Task: estimate the r²SCAN with spin-orbit coupling result for tetragonal TlAgCd$_{2}$Se$_{4}$ (space group I$\bar{4}$2m, no. 121).
Answer: spin splitting at the valence edge in r2SCAN 0.000 meV, Rashba coefficient of the valence edge in r2SCAN 0.10 eV Å, share of the valence edge's spins on one axis in r2SCAN 50 %, overall share of the valence edge's spins on one axis in r2SCAN 50 % and spin splitting at the conduction edge in r2SCAN 1 meV

Task: estimate the r²SCAN+rVV10 result for monoclinic Cs$_{2}$NaAcI$_{6}$ (space group P2$_{1}$/c, no. 14).
Answer: volume 47.4 Å³/atom

Task: estimate the HSE06+D3 result for BaMgZnBi2 (space group P3m1).
Answer: formation energy -0.61 eV/atom

Task: estimate the DFT (PBE) result for hexagonal Sc$_{3}$V$_{2}$Ga$_{4}$ (space group P6$_{3}$/mcm, no. 193).
Answer: formation energy -0.39 eV/atom

Task: estimate the r2SCAN meta-GGA result for orthorhombic LiMnF$_{3}$ (space group Fddd, no. 70).
Answer: formation energy -2.95 eV/atom

Task: estimate the r²SCAN+rVV10 result for orthorhombic Sr$_{2}$CuF$_{6}$ (space group Cmce, no. 64) (remark: the magnetic order is undecided).
Answer: largest atomic moment 0.76 μB, magnetisation 0.09 T and lead of parallel spins over the best other order 0.0 meV per magnetic atom

Task: estimate the r²SCAN+D4 result for orthorhombic CNCl$_{3}$ (space group Cmc2$_{1}$, no. 36).
Answer: magnetic moment 0.00 μB/atom

Q: What does r²SCAN+rVV10 give for rhombohedral RbYSe$_{2}$ (space group R$\bar{3}$m, no. 166)?
A: The volume is 30.2 Å³/atom.